Computed values

When InGa3O6 in Cm (-1% biaxial strain in the (010) plane) is calculated with DFT (PBE) (remark: doubtful), the hole mass (harmonic mean over directions) is 1.379 m_e.
We ran DFT-LDA on orthorhombic MgSiN2 in Pna21 (+4.5% shear strain between [010] and [001]) and found that its hole mass (harmonic mean over directions) is 1.361 m_e, its energy relative to the unstrained cell is 8.261 meV/atom and its shear stress is 5.627 GPa.